Simulation summary

With r²SCAN, we obtain for the MgLa2Al(110) surface in Fm-3m, cubic (13.5 Å slab) a DOS near E_F (about ±0.2 eV) of 0.913 states/eV per atom.

With LDA, we obtain for Hf2Zr3C2N3 in R3m, rhombohedral (remark: doubtful) a DOS near E_F (about ±0.4 eV) of 0.227 states/eV per atom.

With BEEF-vdW, we obtain for the V3Mo8(100) surface in C2/m, monoclinic (4.7 Å slab) (remark: doubtful: it includes the strain energy of another functional's geometry) a surface energy per unit area of 3.1 J m⁻².

Calculations on hafnium incorporated on the tin sublattice in Ruddlesden-Popper Ba2SnO4 in I4/mmm, tetragonal (1 out of 5) with DD-r²SCANH yield a calculated largest eigenvalue gap in the neighborhood of the Fermi level of 5.857 eV and a calculated gap between the highest occupied and lowest unoccupied levels of 5.857 eV.